Calculated properties

(100) WMoB2 surface (I-4m2, No. 119), 4.7 Å thick layer by DFT (PBEsol) => DOS near EF (about ±0.2 eV) 0.641 states/eV per atom
D019 Mg3Al by r2SCAN meta-GGA => highest Gamma-point phonon wavenumber of the calculated cell 290.9 cm⁻¹